We ran PET-OMAD-S (machine-learned potential) on Li1 Rb1 Te1 (F4̄3m) and found that its wavenumber of the lowest-lying optical phonon at the Brillouin zone centre (negative if imaginary) is 103.3 cm⁻¹.
We ran PBEsol on PbCd2SeTe2 (Cm) and found that its wavenumber of the lowest-lying optical phonon at the Brillouin zone centre (negative if imaginary) is 20.72 cm⁻¹, its ε∞ (isotropic average) is 8.672 and its isotropically averaged refractive index n(λ → ∞) is 2.945.
We ran MACE-MPA-0+D3(BJ) (machine-learned potential) on Cd1 Hg1 Se7 Zn5 (R3m) and found that its wavenumber of the lowest-lying optical phonon at the Brillouin zone centre (negative if imaginary) is 17.61 cm⁻¹.
When TaPt8 (I4/mmm) (-1.6% uniaxial strain along [100]) is calculated with r2SCAN, the wavenumber of the lowest-lying optical phonon at the Brillouin zone centre (negative if imaginary) is 91.79 cm⁻¹.
We ran PET-OMat-S (machine-learned potential) on NbPtIn (F-43m) and found that its wavenumber of the lowest-lying optical phonon at the Brillouin zone centre (negative if imaginary) is 172.4 cm⁻¹.
We ran PET-OMat-S (machine-learned potential) on BeLi2SiTe4 (I-4) and found that its wavenumber of the lowest-lying optical phonon at the Brillouin zone centre (negative if imaginary) is 51.03 cm⁻¹, its directionally averaged lattice thermal conductivity κL at 300 K is 4.902 W/m·K, its lattice thermal conductivity perpendicular to the c axis at 300 K is 4.590 W/m·K, its κL along the c axis at 300 K is 5.524 W/m·K and its direction-averaged lattice contribution to the thermal conductivity at 300 K with every element isotopically pure is 5.038 W/m·K.
When Ru2 Ta1 V3 (P4/mmm) is calculated with PBEsol, the wavenumber of the lowest-lying optical phonon at the Brillouin zone centre (negative if imaginary) is 76.30 cm⁻¹, the phonon-limited basal-plane resistivity at 300 K is 52.45 uOhm cm, the ρc (phonon-limited, 300 K) is 65.81 uOhm cm, the electron-phonon coupling parameter is 1.218 and the electronic mean free path at T = 300 K is 2.619 nm.
When ScWO4 (Cmmm) (on the lattice of DyWO4) is calculated with PBEsol, the wavenumber of the lowest-lying optical phonon at the Brillouin zone centre (negative if imaginary) is -43.15 cm⁻¹.
When Co1 Sn2 (Fm3̄m) (ε_biax = +1% in the (001) plane, all other strains zero) is calculated with r2SCAN, the wavenumber of the lowest-lying optical phonon at the Brillouin zone centre (negative if imaginary) is 138.7 cm⁻¹.
When Fe1 Mn1 Sn1 Ta1 (F4̄3m) is calculated with optPBE-vdW, the wavenumber of the lowest-lying optical phonon at the Brillouin zone centre (negative if imaginary) is 151.8 cm⁻¹.
When Co3 Cu1 Ni2 (P4/mmm) is calculated with HSE06, the wavenumber of the lowest-lying optical phonon at the Brillouin zone centre (negative if imaginary) is 84.91 cm⁻¹.
When F4 K2 O1 S1 Te1 (Cm) (keeping the Rb₂TeSOF₄ lattice) is calculated with r2SCAN, the wavenumber of the lowest-lying optical phonon at the Brillouin zone centre (negative if imaginary) is 13.95 cm⁻¹, the ε∞ (isotropic average) is 2.381 and the isotropically averaged refractive index n(λ → ∞) is 1.543.